DFT results

Hf6Sb2As [P-62m, no. 189], (10-10) slab, t_film = 19.4 Å
functional: vdW-DF
calculated band gap: 0.0 eV

cadmium iodide [R-3m, no. 166], isolated sheet, 1L
functional: rVV10
ionization potential: 6.4 eV

intermetallic Ni2Cu3Ag3Al2 [Pm, no. 6]
functional: WC
formation energy: 0.1 eV per atom

cesium tin lead selenide Cs2SnPbSe6 [P1, no. 1]
functional: DFT-HSE06
remark: doubtful: it relaxed to a cell whose proportions differ from the given one's by over 8%
energy of mixing from CsSnSe3 and CsPbSe3 in the P-1 structure: 24.12 meV/atom

titanium vanadium oxide Ti2VO6 [Pnnm, no. 58]
functional: DFT (LDA)
net magnetic moment: 0.1 μB per atom

Ni7Ag2 [P-31m], neutral Ni vacancy (next to 6 Ag and 6 Ni), 27-atom cell
functional: DFT-r2SCAN
density of states within about 0.4 eV of the Fermi level: 1.083 states/eV per atom
spin polarisation near the Fermi level: -69.51 %
largest spin moment on one atom: 0.736 μB

yttrium ruthenium oxide Y3RuO6 [R-3, no. 148], neutral Ru vacancy (V_Ru) (site 2 of 2), 40-atom supercell
functional: DFT-r2SCAN
net spin moment of the cell: 6 μB
largest spin moment on one atom: 2.065 μB

intermetallic Ti3Rh2In3 [P-62m, no. 189], neutral In vacancy (V_In), relative to the pure elements, supercell of 24 atoms
functional: PET-OMat-S (machine-learned potential)
formation energy: 1.7 eV

ordered Sn0.25Ge0.75 [Cm, no. 8], In dopant on a Ge site (In_Ge) (site 10 of 12), 1/36 substitution
functional: DFT-PBEsol
density of states within about 0.4 eV of the Fermi level: 0.119 states/eV per atom

In3GaSe3S [Pmc21, no. 26], isolated sheet, thickness of 2 layers
functional: r²SCAN+D3(BJ)
cleavage energy: 0.3 J/m²

Ag2TcBr6, Mg substituting for Ag in a sheet, 1 in 8
functional: HSE12s
work function: 6.7 eV

ordered GaTe0.5S0.5 [C2/m, no. 12], isolated sheet, thickness of 2 layers
functional: PET-OMAD-S+D3(BJ) (machine-learned potential)
cleavage energy: 0.4 J/m²